First-principles data

crystal  system  theory  remark  IR intensity per cell with the field normal to the surface [km/mol]
α-cristobalite SiO2(101) with 4.9 single silanols per nm²  band of the bend of OH bonded to Si (mixed with the Si-O stretch of OH bonded to Si; motion of the slab's own bonds; the lower in wavenumber of 2 such; one mode per cell) at the reacting site before the step O-SiMe3* + Sn(NMe2)4 → O-Sn(NMe2)3* + SiMe3(NMe2) (earlier: SiMe3(NMe2) binds at O-H and loses NMe2 as HNMe2), 1.6 nm² cell  PBEsol  not checked against measurements  5.1